(110) surface of molybdenum with a 2×1 superstructure of oxygen in threefold hollows at half-monolayer coverage, surface Mo atom (bonded to O and 10 Mo, and to O of the adsorbate; 1.0 Å below the adsorbate-free surface's top heavy atom) beside intact adsorbed CO2, coverage = 0.89/nm2 | r2SCAN on r2SCAN+rVV10 geometries | Bader charge of Mo (ground state): 0.68 e | Bader charge of Mo (with the core hole, counting its charge): 0.23 e